Pd2SiGeS8 in P-1 by DFT-LDA -> energy of mixing from PdSiS4 and PdGeS4 in the C2/m structure 1.743 meV/atom